Calculated properties

Compound & Symmetry & Case & Functional & Remark & Valence band maximum below the vacuum level [eV] & experimental value \\
\hline
As2Se3 & - & neutral Se-on-As antisite in a sheet, 30-atom cell & RPBE & doubtful & 4.5 & - \\
ordered AlP$_{0.5}$Sb$_{0.5}$(11$\bar{2}$0) slab & No. 160 & t$_{film}$ = 16.6 Å & PBE+D3 & - & 4.7 & - \\
1T-PtSe2 & P-3m1 & sheet, 2 layers & GGA-PBEsol & - & 4.8 & - \\
anhydrite (CaO$_{4}$S) & No. 63 & (100) surface, t$_{film}$ = 3.5 Å & HSE06@PBE & - & 8.4 & - \\
1T-S$_{2}$Sn & - & 2D form, 4-layer stack & r2SCAN+D3(BJ) & - & 6.9 & S2Sn (P-3m1): ionisation energy 6.44 eV (single crystal, 300 K, slight surface contamination, possible band bending, XPS) \\
zircon-type BNbO$_{4}$(110) slab & - & t$_{film}$ = 4.4 Å & GGA-PBEsol & - & 7.8 & - \\
AlN$_{2}$OTa(010) slab & No. 9 & t$_{film}$ = 12.2 Å & B3LYP & - & 6.0 & - \\
CHfK$_{4}$S$_{6}$(010) slab & No. 44 & t$_{film}$ = 5.7 Å & GGA-PBEsol & - & 4.1 & - \\